Crystal, Case, Theory, Remark, Surface-normal component of the infrared intensity per cell [km/mol]
a-SiO2 surface at a coverage of 4.1 OH/nm², "band of the bend of OH bonded to Si (mixed with the rock of CH3 bonded to N; antisymmetric N-C stretch of CH3 bonded to N; the higher in wavenumber of 2 such; one mode per cell) at the reacting site before the step O-H* + O-SiMe2(NMe2)* → (O)2SiMe2* + HNMe2 (earlier: SiMe2(NMe2)2 binds at O-H and loses NMe2 as HNMe2), 1.5 nm² cell", r2SCAN+rVV10, "not checked against measurements; one small patch, and a learned potential made the glass", 0.1